At the r²SCAN level, Ga2RuNi (P4/mmm) shows a computed band-gap energy of 0.0 eV. At the r²SCAN level, Ti2ZrBa3N6 (Pmmn) shows a net spin moment of 0.0 μ_B/atom. According to r2SCAN+rVV10, CsGaC9Te2 (Fmmm) has a net spin moment of 0.0 μ_B/atom. According to HSE06, Mg15CaO16 (Cmmm) has a ΔHf of -2.8 eV per atom. According to r2SCAN+rVV10, CdSmRaPSe2 (Pnma) has a theoretical density of 6.65 g cm⁻³ and a formation energy with respect to competing phases of 140 meV per atom. According to r²SCAN, V11NaS2 (P4/mmm) has a largest atomic magnetic moment of 0.96 μ_B, a magnetization of 0.00 T and a Fermi-level spin polarization magnitude of 0.00 %. According to r2SCAN+rVV10, the (0001) surface of RbPa3O8 (P-3m1) has an ionisation energy of 1.4 eV. At the r²SCAN level, In2Ta7C6 (P-3m1) shows a ΔHf of -0.6 eV per atom.